{"formula": "cristobalite-type boron orthophosphate", "xc": "HSE06+BSE", "binding energy E_bind of the lowest momentum-direct exciton [eV]": 1.356, "index of refraction at 589 nm (excitons included)": 1.651, "experimental value": "refractive index = 1.597 (high-cristobalite type, at 589 nm, mean index)"}
{"formula": "BiGaO₆S", "sg": "No. 149", "xc": "r²SCAN", "cell volume per atom [Å^3/atom]": 11.3}